{"formula": "ordered Sn0.5Si0.5O2", "sg": "Cmmm, #65", "case": "under uniaxial strain of +0.5% in the [001] direction", "xc": "PBE", "lowest optical phonon at the zone centre (negative if imaginary) [cm⁻¹]": 143.7, "mean electronic relative permittivity": 4.171}
{"formula": "Ge3SiC", "sg": "R3m, #160", "xc": "GFN1-xTB (tight binding)", "lowest optical phonon at the zone centre (negative if imaginary) [cm⁻¹]": 45.63}
{"formula": "Al2SbAs", "sg": "R3m", "case": "-0.8% biaxial strain in the (0001) plane", "xc": "PBE", "lowest optical phonon at the zone centre (negative if imaginary) [cm⁻¹]": 59.35}
{"formula": "TiBi2MgO6", "sg": "R-3, #148", "xc": "MACE-MPA-0 (machine-learned potential)", "lowest optical phonon at the zone centre (negative if imaginary) [cm⁻¹]": 74.05}
{"formula": "Ti2AlCu", "sg": "P4mm", "xc": "EAM (force field)", "lowest optical phonon at the zone centre (negative if imaginary) [cm⁻¹]": 123.5}
{"formula": "ordered W0.5Mo0.5", "sg": "Cmmm, #65", "case": "biaxial ε∥ = +1.5%, (010) plane", "xc": "EAM (force field)", "lowest optical phonon at the zone centre (negative if imaginary) [cm⁻¹]": 140.2}
{"formula": "PtSe2", "case": "sheet", "xc": "PET-OMAD-S (machine-learned potential)", "lowest optical phonon at the zone centre (negative if imaginary) [cm⁻¹]": 177.8}
{"formula": "cubic cesium lead fluoride", "case": "ε_biax = +2% in the (001) plane, all other strains zero", "xc": "LDA", "lowest optical phonon at the zone centre (negative if imaginary) [cm⁻¹]": -69.63}
{"formula": "AgTi2", "sg": "I4/mmm, #139", "xc": "CHGNet 0.3.0 (machine-learned potential)", "remark": "doubtful: it relaxed to a cell whose proportions differ from the given one's by over 8%", "lowest optical phonon at the zone centre (negative if imaginary) [cm⁻¹]": 81.78}
{"formula": "InScYN3", "sg": "P3m1, #156", "case": "+3.6% [11-20]/[0001] shear strain", "xc": "PBE", "lowest optical phonon at the zone centre (negative if imaginary) [cm⁻¹]": 89.64}
{"formula": "1T-tin diselenide", "xc": "LDA", "lowest optical phonon at the zone centre (negative if imaginary) [cm⁻¹]": 131.4}
{"formula": "CrB-type CaSi", "sg": "Cmcm", "xc": "PET-OMat-S (machine-learned potential)", "lowest optical phonon at the zone centre (negative if imaginary) [cm⁻¹]": 148.8}
{"formula": "rock-salt TiN", "sg": "Fm-3m", "case": "+2% uniaxial strain along [001]", "xc": "LDA", "lowest optical phonon at the zone centre (negative if imaginary) [cm⁻¹]": 490.3}
{"formula": "ordered Sn0.5Si0.5InO3", "sg": "I4/m, #87", "xc": "MACE-MPA-0 (machine-learned potential)", "lowest optical phonon at the zone centre (negative if imaginary) [cm⁻¹]": -130.9}
{"formula": "ordered Ge0.25Si0.75", "sg": "P-4m2, #115", "case": "biaxial ε∥ = +1.2%, (100) plane", "xc": "r2SCAN", "lowest optical phonon at the zone centre (negative if imaginary) [cm⁻¹]": 135.9}
{"formula": "GeSb2SeTe3", "case": "2D slab, +2% equibiaxial in-plane strain", "xc": "PBEsol", "lowest optical phonon at the zone centre (negative if imaginary) [cm⁻¹]": 37.13}
{"formula": "AlSc2Cu3O6", "sg": "C2/m, #12", "xc": "SevenNet-0 (machine-learned potential)", "lowest optical phonon at the zone centre (negative if imaginary) [cm⁻¹]": 33.28}
{"formula": "Sn2CuAg5", "sg": "Pmm2, #25", "xc": "SevenNet-l3i5 (machine-learned potential)", "lowest optical phonon at the zone centre (negative if imaginary) [cm⁻¹]": 39.16}
{"formula": "elpasolite CLYC", "case": "+2% strain along the [110] axis, no transverse cell relaxation", "xc": "PBEsol", "lowest optical phonon at the zone centre (negative if imaginary) [cm⁻¹]": 34.81, "mean electronic relative permittivity": 3.026, "long-wavelength refractive index (mean over directions)": 1.740, "experiment": "unstrained Cs2LiYCl6 (Fm-3m): refractive index = 1.81 (at 305 nm)"}
{"formula": "TaSe2", "case": "sheet, -1% biaxial strain in its plane", "xc": "PBEsol", "lowest optical phonon at the zone centre (negative if imaginary) [cm⁻¹]": 136.5}
{"formula": "AlS (aluminum monosulfide)", "case": "2D slab, in the GaS lattice", "xc": "optB88-vdW", "lowest optical phonon at the zone centre (negative if imaginary) [cm⁻¹]": 85.44}
{"formula": "TlScTe2", "sg": "I4/mcm, #140", "xc": "PBEsol", "lowest optical phonon at the zone centre (negative if imaginary) [cm⁻¹]": 25.94}
{"formula": "antifluorite lithium oxide", "case": "biaxial ε∥ = +1%, (111) plane", "xc": "PBE", "lowest optical phonon at the zone centre (negative if imaginary) [cm⁻¹]": 419.5}
{"formula": "AlN (aluminum nitride)", "case": "biaxial ε∥ = +0.8%, (11-20) plane", "xc": "PBEsol", "lowest optical phonon at the zone centre (negative if imaginary) [cm⁻¹]": 232.7}